Computed values

Within r²SCAN+rVV10, SiMe3(OH) adsorbed on α-cristobalite SiO2(101) with 2.4 OSiMe3 and 2.4 OH per nm² (adsorbed without dissociation, 0.61/nm²) (remark: not checked against measurements; distant slab atoms move, so it may depend on the cell's size; one of several forms of this termination) is found to have an adsorption energy, negative when adsorption is favourable of -0.71 eV. A gain peak (mostly the rock of CH3 bonded to N) in the infrared difference spectrum (after less before, reacting groups only, field normal to the surface, 20 cm-1 line width) of the step O-H* + Hf(NEtMe)4 → O-Hf(NEtMe)3* + HNEtMe on Si(100)-(2×1) with 0.5 ML OH and 0.5 ML H (one of each on every dimer, OH all on one side of the row) (in-plane cell area of 1.2 nm²) was studied in r²SCAN+rVV10 (remark: not checked against measurements; this method's intensities are noisy on Si and Ge, and weak ones by twofold or more; the product may have lower forms), where its per-cell gain in infrared absorption intensity, given as that of one equally tall line equals 19 km/mol. Within HSE06 ΔSCF on r²SCAN geometries, an In atom (with a share of the trapped electrons; neighbours O at 2.11, 2.17, 2.21 and 2.54 Å; nearest metal Zn at 2.73 Å; 1.75 Å from the defect) at an O vacancy holding one H (charge -1; as H on metal; the missing O was bonded to 3 In and 1 Ga; nearest metals Zn at 1.4 Å, In at 1.8 Å, In at 2.3 Å, Ga at 3.0 Å and Ga at 3.5 Å) in a-InGaZnO4 at a low density of 5.53 g/cm³ (remark: not checked against measurements; a learned potential made the glass; metals trap two of the electrons, and in HSE06 such forms are almost never as stable as charge +1; includes a lasting rearrangement of the glass; without the cell's charged background, about 0.2 eV higher per unit of positive charge) is found to have a ΔBE(In 3d) relative to the In mean in the defect-free film of -0.23 eV. Within PBE0-D3(BJ)//ωB97X-D3(BJ), the gas-phase dissociative electron attachment e⁻ + ScH2(NH2) → ScH(NH2) + H⁻ (remark: not checked against measurements) is found to have a thermochemical threshold Eth(0 K) of 2.39 eV. Al substituting for Ir at the metastable form of the coincidence interface of IrAl(110) with O-terminated α-quartz SiO2(0001) (substituting on the most open Ir site, one antisite atom per 1.27 nm², matched at 10:6 surface cells, rotated by 0°, SiO2 strained by 1.4% and -0.6%) was studied in r²SCAN (remark: not checked against measurements; an idealized interface, with no sites tried inside the SiO2; the partner has distorted; the clean interface may be only metastable; the host has moments that may be an artifact), where its segregation energy E_seg (zero: solute substituting in bulk IrAl, negative: bound) equals -5.22 eV. Within scalar-relativistic r²SCAN, an isolated neutral Fe–Cd atom pair (lowest-lying electronic state obtained) is found to have a HOMO energy at 2.2 Å of -3.88 eV, a HOMO energy at 2.4 Å of -3.61 eV and a HOMO energy at 2.6 Å of -3.46 eV. Within optB88-vdW//rev-vdW-DF2, the CH2CHCHCO/Rh(211) adsorption system (remark: the same calculation in rev-vdW-DF2 missed its lab check) is found to have a surface binding energy of the adsorbate, Eb (negative if bound) of -3.05 eV and a ΔEf (vs. CH4(g), H2O(g), H2(g)) of 3.25 eV. Within RPBE//r²SCAN+rVV10, the reaction AsH3(g) → AsH2* + H* (dissociative adsorption) at the two atoms of one dimer (bare Ge and bare Ge) on otherwise H-terminated Si(001)-(2×1) (A = 2.36 nm² per surface cell) (remark: not checked against measurements) is found to have an adsorption energy before reaction (negative if bound) of -0.23 eV and an E(product) − E(separated reactants) of -1.32 eV. Within r²SCAN+rVV10, a shorted capacitor of polar (Pca21) ZrO2 (111) between N-ended WN(0001) electrodes (6 cation planes thick, NiAs-type WN strained to fit the film, abrupt single-domain model, polarization counted from cubic fluorite, at the interface that the polarization points away from) (remark: not checked against measurements; an electrode reconstructed) is found to have a number of contacts from film O to electrode N, normalized by interface area of 2.2 per nm², a minimum O(film)–N(electrode) interatomic distance d_min of 1.32 Å, an average O(film)–N(electrode) contact distance of 1.32 Å, a number of contacts from film Zr to electrode N, normalized by interface area of 4.4 per nm², a minimum Zr(film)–N(electrode) interatomic distance d_min of 2.46 Å and an average Zr(film)–N(electrode) contact distance of 2.57 Å. the aqueous-phase ligand exchange [Pd(H2O)4]²⁺ + C6H4N3⁻ → [Pd(C6H4N3)(H2O)3]⁺ + H2O (ligand, in any protonation state: benzotriazole) was studied in ωB97M-V/SMD//B3LYP-D4 with no outer waters (remark: this method missed its lab check; the method's mean absolute error on like measurements is 8.1 log units), where its log₁₀ K_bind (25 °C) equals 20.3 and its ΔG°_rxn(25 °C) equals -115.9 kJ/mol. Within optB88-vdW//rev-vdW-DF2, the surface step TiNCl2* + H* → TiNCl* + HCl* on the N/Ti-terminated (100) face of TiN (remark: the same calculation in rev-vdW-DF2 missed its lab check; freeing the products takes more than this barrier; only an estimate, as no saddle converged; a reactant or product has no intact minimum) is found to have a transition-state energy relative to the separately adsorbed reactants of 2.49 eV. HfCl4/β-Si3N4(0001) with 6.0 nm⁻² Si–H and 6.0 nm⁻² NH (adsorbed without dissociation, 0.67/nm²) was studied in ωB97M-V//r²SCAN+rVV10 (remark: not checked against measurements), where its adsorption energy, negative when adsorption is favourable equals -0.74 eV. Within CCSD(T)//ωB97X-D3(BJ), the gas-phase dissociative electron attachment e⁻ + SiHMe(OEt)2 → SiHMe(OEt) + OEt⁻ (remark: not checked against measurements) is found to have a thermochemical threshold Eth(0 K) of 3.53 eV. A surface O atom (bonded to Ir, and to C of the adsorbate; 0.8 Å above the adsorbate-free surface's top heavy atom) beside reacted CH2 (split into CH (on Ir and O) and H (on Ir)) on Ir(111) slab with a p(2×2) array of O adatoms in threefold fcc positions (¼ monolayer) (areal coverage of 0.98 per square nanometer) was studied in r²SCAN on r²SCAN+rVV10 geometries (remark: other products may be lower), where its ground-state Bader charge of O equals -1.07 e and its Bader charge of O with the core hole (hole charge included) equals -0.72 e. Within GGA-PBEsol, AlB2-type HfB2 in P6/mmm (r2SCAN structure) is found to have a (ρ₀λ)_a, constant mean free path of 21.3 ×10⁻¹⁶ Ω m², a ρ₀λ product along c (constant mean free path approximation) of 23.8 ×10⁻¹⁶ Ω m² and a resistivity × mean free path (constant MFP, based on direction-averaged conductivity) of 22.1 ×10⁻¹⁶ Ω m². A Lu self-interstitial (Lu_{i}) in lutetium monosilicide in Cmcm was studied in GGA-PBEsol (remark: the same calculation in r2SCAN missed its lab check on diffusion in compounds; its lowest form is Lu on Si's site plus Si interstitial), where its migration barrier along c equals 1.18 eV, its activation energy for diffusion along c (formation + migration), stoichiometric crystal at 300 °C equals 7.56 eV and its migration energy along c, referenced to the lowest-energy metastable state on the migration path equals 1.13 eV.